{"formula": "NH₂ on Cl-precovered Rh(111) (7.0 Cl/nm²)", "case": "in-plane cell area 1.01 nm²", "xc": "optB88-vdW//rev-vdW-DF2", "remark": "the same calculation in rev-vdW-DF2 missed its lab check on clean surfaces", "formation energy relative to NH₃(g) and H₂(g) [eV]": 0.05, "E_ads − E_ads(clean surface), positive if weaker [eV]": 0.53}
{"formula": "Gd in place of Hf at the 180° domain wall on (110) in polar orthorhombic (Pca21) Hf0.5Zr0.5O2", "case": "with the tetragonal pattern reversed and the polar layers in register, cations ordered in planes that alternate along c, charge -1, defect at (0.5, 0.5, 0) of the non-polar parent's cell, one defect per 74 Å² of wall, wall moving with oxygen crossing the cation plane", "xc": "r2SCAN on r2SCAN+rVV10 geometries", "remark": "not checked against measurements; depends on the cell's width", "domain-wall motion barrier without the defect, for the same wall area [eV]": 0.262}
{"formula": "few-layer WSe₂ with 4 layers stacked as AbA–CaC–AbA–BcB", "case": "stacking order: bottom → top, anions: uppercase", "xc": "LDA", "remark": "not checked against measurements", "average electrostatic potential at the atoms of layer 2 relative to those of layer 1 (layers numbered from the bottom) [mV]": 76.0, "average electrostatic potential at the atoms of layer 3 relative to those of layer 2 (layers numbered from the bottom) [mV]": -63.6, "average electrostatic potential at the atoms of layer 4 relative to those of layer 3 (layers numbered from the bottom) [mV]": -77.8}
{"formula": "the gas-phase dissociation 4-ClC6H4NH2 → C6H6N (SMILES Nc1cc[c]cc1) + Cl", "case": "parent molecule: 4-chloroaniline", "xc": "r2SCAN-D4//ωB97X-D3(BJ)", "remark": "not checked against measurements", "bond dissociation energy at 0 K [eV]": 4.06}
{"formula": "wurtzite ZnO (0001) slab model (space group P63mc, 10 cation layers, no substrate)", "case": "uncovered surfaces", "xc": "r2SCAN+rVV10", "remark": "not checked against measurements; the relaxation didn't fully converge", "interplanar spacing of cation planes 1 and 2, indexed from the surface the polarization points toward [Å]": 2.534, "interplanar spacing of cation planes 2 and 3, indexed from the surface the polarization points toward [Å]": 2.567, "interplanar spacing of cation planes 3 and 4, indexed from the surface the polarization points toward [Å]": 2.561, "interplanar spacing of cation planes 4 and 5, indexed from the surface the polarization points toward [Å]": 2.560, "interplanar spacing of cation planes 5 and 6, indexed from the surface the polarization points toward [Å]": 2.571, "interplanar spacing of cation planes 6 and 7, indexed from the surface the polarization points toward [Å]": 2.570}
{"formula": "H/GaN(0001)", "case": "reaction In(CH3)3(g) + H* → In(CH3)2* + CH4(g) (exchange with a surface group; the molecule's C atom bonds to the surface group's H atom, and the rest of the molecule stays on the surface) at a surface Ga atom, 0.75 ML H coverage, 1.05 nm² surface cell", "xc": "transition-state theory on HSE06-D3(BJ)//r2SCAN+rVV10", "remark": "not checked against measurements; other bonds change too", "log10 of the number of barrier crossings per second per free site from the gas at 1 Torr, 700 °C": -3.8, "log10 of the number of barrier crossings per second per free site from the gas at 1 Torr, 900 °C": -3.1, "log10 of the number of barrier crossings per second per free site from the gas at 1 Torr, 1100 °C": -2.5}
{"formula": "Hf₀.₅Zr₀.₅O₂, polar orthorhombic phase (Pca21)", "case": "(011) film, equibiaxial strain +2%, one SQS realization, cell contents Hf₁₆Zr₁₆O₆₄", "xc": "PBEsol", "remark": "not checked against measurements", "direction-averaged clamped-strain static permittivity": 26.6, "out-of-plane static dielectric constant at fixed strain": 27.4, "⟨ε∞⟩": 5.32, "static k value along the long a-axis at fixed strain": 22.9, "static dielectric constant along b at fixed strain": 28.9, "low-frequency dielectric constant along [001], the polar axis, at constant strain": 28.1}
{"formula": "C in place of one Rh atom 0.8 Å below the Si-terminated MnP-type RhSi(011) surface", "case": "axes b < a < c, C relaxes off the site", "xc": "RPBE on rescaled rev-vdW-DF2 geometries", "remark": "the same calculation in rev-vdW-DF2 missed its lab check on pure metals", "ΔEf(C_Rh) vs. CH₄(g) − 2 H₂(g) and solid Rh [eV]": 5.22}
{"formula": "MgO", "sg": "Fm-3m", "case": "in tension along [100], other stresses relaxed", "xc": "r²SCAN", "true tensile stress at 1% strain [GPa]": 2.58, "true tensile stress at 2.5% strain [GPa]": 5.88, "true tensile stress at 5% strain [GPa]": 10.1, "true tensile stress at 7.5% strain [GPa]": 13.1, "true tensile stress at 10% strain [GPa]": 15.0}
{"formula": "NbAl₃", "sg": "I4/mmm, no. 139", "case": "oxygen trapped by the niobium vacancy", "xc": "r²SCAN", "remark": "not checked against measurements", "base-10 logarithm of the number of vacancies per host atom needed to bind half of the oxygen atoms at 100 °C": -27.2, "base-10 logarithm of the number of vacancies per host atom needed to bind half of the oxygen atoms at 400 °C": -15.3, "base-10 logarithm of the number of vacancies per host atom needed to bind half of the oxygen atoms at 800 °C": -9.8}
{"formula": "the (221) twin boundary in MnP-type NiSi", "xc": "r²SCAN", "remark": "not checked against measurements; a lower structure may exist; the cut leaves faces that lie above the crystal's plain ones", "work of separation into two free surfaces [J m-2]": 2.89}
{"formula": "Cu2O(100) with 5.6 bridging OH per nm² (a model of copper's native oxide)", "case": "reaction [C4H12NSi]* + Ru(tmm)(CO)3 → [C4H12NSi]Ru(tmm)(CO)2* + CO (Ru(tmm)(CO)3 = tricarbonyl(trimethylenemethane)ruthenium) at a full inhibitor layer of bis(dimethylamino)dimethylsilane (bound by SiMe2(NMe2)2 + H* → SiC4H12N* + C2H7N; 1.4 per nm²), 1.43 nm² cell", "xc": "r2SCAN+rVV10", "remark": "not checked against measurements", "reaction energy to the adsorbed products, relative to the separated reactants [eV]": 0.55, "reaction energy to the fully separated products, referenced to the separated reactants [eV]": 0.83}